DFT results

We ran r²SCAN on the S_{O} defect (site 2 of 5) in LSO (Lu₂SiO₅) (P2₁/c, No. 14) (1 in 20) and found that its substitutional energy is 3.6 eV.
We ran mBEEF on a (101̄0) slab of Ru₂RhAl₃ (P3̄m1, No. 164) (18.2 Å film) and found that its E_vac − EF is 4.5 eV.
We ran GGA-PBEsol on KNa2YBrCl5 (P1) (remark: doubtful) and found that its hole effective mass (harmonic mean over directions) is 2.918 m₀.
We ran r²SCAN on Yb₃GdCu₈ (P4̄m2, No. 115) (remark: doubtful: the reference from which the result counts may be unsound) and found that its mixing energy relative to YbCu₂ and GdCu₂ in the Fd3̄m structure is 0.842 meV per atom.
When the (110) surface of Pt2Au (I4/mmm) (7.9 Å film) is calculated with r²SCAN, the DOS within ~0.2 eV of EF is 1.140 states/eV per atom.
When the (010) surface of SrCaGa2 (Amm2) (8.5 Å film) is calculated with HSE12 (remark: doubtful: it includes the strain energy of another functional's geometry), the surface energy γ is 0.7 J/m2.
We ran r²SCAN on a (110) slab of FeCo₂Al₃ (P4/mmm, No. 123) (4.0 Å film) and found that its magnetization M is 0.8 Bohr magnetons per atom.
When Ba3Sr3Bi2SbCl3 (Cm) is calculated with HISS, the hole effective mass (harmonic mean over directions) is 0.592 m₀, the VRH shear modulus G is 7.23 GPa, the E_VRH is 18.29 GPa, the highest Γ-point phonon frequency of the simulation cell is 135.7 1/cm, the mixing energy relative to BaSrSbCl and BaSrBiCl in the R3m structure is -1.158 meV per atom and the Poisson's ratio from the Hill-averaged bulk and shear moduli is 0.264.
We ran r2SCAN+D3(BJ)-ATM on the (010) surface of NbW2Mo3 (Cmmm) (19.0 Å film) and found that its E_vac − EF is 3.8 eV.
We ran AM05 on the Pb_{Na} defect in CsNa₂H₃ (Immm, No. 71) (1 in 18) (remark: doubtful: it includes the strain energy of another functional's geometry) and found that its substitutional energy is 2.1 eV.
We ran GGA-PBEsol on a (001) slab of KLiCu₂Cl₄ (I222, No. 23) (8.0 Å film) and found that its surface energy γ is 0.1 J/m2.
We ran GGA-PBEsol on the W_{Ta} defect in Ta₄AlSi (P4/mcc, No. 124) (1 in 16) and found that its DOS within ~0.4 eV of EF is 0.607 states/eV per atom.
We ran GGA-PBEsol on the As_{Se} defect (site 1 of 3) in Hg₂Zn₆S₅Se₃ (R3m, No. 160) (1 in 9) and found that its calculated energy gap between occupied and unoccupied states is 0.000 eV.
We ran HSE on a (110) slab of Ti₂GaGe₃ (Amm2, No. 38) (7.7 Å film) and found that its E_vac − EF is 4.3 eV.
We ran r²SCAN on the v_{W}× defect (site 1 of 3) in Nb₃W₃Mo (Cm, No. 8) (28-atom cell) and found that its average outward displacement of the defect's nearest neighbors is -0.028 angstrom and its maximum host-atom displacement is 0.090 angstrom.
We ran HSE on a neutral Be vacancy in CsBe2I5 (C2) (32-atom cell, from the pure elements) (remark: doubtful: it includes the strain energy of another functional's geometry) and found that its formation energy is 3.1 eV.